DFT results

According to DFT-PBEsol, diffusion of the Al self-interstitial along the Σ5 (310)[001] symmetric tilt grain boundary in CsCl-type RhAl (remark: not checked against measurements) has a defect segregation energy, E$_{seg}$, from the RhAl bulk to the boundary (negative for attraction) of -7.36 eV.